InGaZnO₄ (amorphous, low density, 5.53 g/cm³), O atom (bonded to 2 Ga; to 2 Ga and 1 Zn without the defect; 2.57 Å from the defect) at an O vacancy (charge +2; the missing O was bonded to 1 In, 2 Ga and 1 Zn; nearest metals In at 2.4 Å, Ga at 2.5 Å, Zn at 2.5 Å, Ga at 2.7 Å and Ga at 3.3 Å) | LAK on r2SCAN geometries (remark: such values missed their lab check; a learned potential made the glass; the sign means little, as η is near 1) | C_Q (e²qQ/h) of ¹⁷O 4.28 MHz